Computed values

Crystal & Symmetry & Case & Theory & Remark & Result \\
\hline
monoclinic BiK2S3SeY & Pm & - & DFT (PBEsol) & - & average ε_∞ 6.315; orientationally averaged refractive index in the long-wavelength limit 2.513 \\
monoclinic Cd2PbSe2Te2Zn & Cm & - & DFT (PBEsol) & doubtful & average ε_∞ 9.914; orientationally averaged refractive index in the long-wavelength limit 3.149 \\
orthorhombic Ca4MgS3Te2 & Imm2 & - & DFT (PBEsol) & - & average ε_∞ 6.157; orientationally averaged refractive index in the long-wavelength limit 2.481 \\
monoclinic AgAl2NaS2Te2 & C2 & - & DFT (PBEsol) & - & average ε_∞ 6.447; orientationally averaged refractive index in the long-wavelength limit 2.539 \\
cubic AlCaH6Na & F-43m & using the NaSrAlH6 cell parameters & EV93 & - & average ε_∞ 3.529; orientationally averaged refractive index in the long-wavelength limit 1.879; optical anisotropy Δn (n_e − n_o) 0.000 \\
K4BeBi2 & R-3m & - & DFT (PBEsol) & doubtful & average ε_∞ 5.635; orientationally averaged refractive index in the long-wavelength limit 2.374 \\
monoclinic Br4CsInRb2 & P2/m & [010] axis strained uniaxially by +2.4% & DFT (PBEsol) & - & average ε_∞ 3.158; orientationally averaged refractive index in the long-wavelength limit 1.777 \\
LaZrNO2 & I212121 & - & r2SCAN+D3(BJ) & - & average ε_∞ 6.010; orientationally averaged refractive index in the long-wavelength limit 2.452 \\
NbVO5 & Ama2 & - & HLE16 & - & average ε_∞ 3.659; orientationally averaged refractive index in the long-wavelength limit 1.913 \\
Na2BeGeSe2S2 & C2 & - & DFT (r2SCAN) & - & average ε_∞ 4.826; orientationally averaged refractive index in the long-wavelength limit 2.197 \\
trigonal CdMg2O6Zn3 & P3m1 & biaxial ε_∥ = +1.6%, (10-10) plane & DFT (PBEsol) & doubtful & average ε_∞ 4.901; orientationally averaged refractive index in the long-wavelength limit 2.214 \\
tetragonal ThNCl (thorium nitride chloride) & P4/nmm & - & DFT (PBEsol) & - & average ε_∞ 6.146; orientationally averaged refractive index in the long-wavelength limit 2.479; optical anisotropy Δn (n_e − n_o) -0.181 \\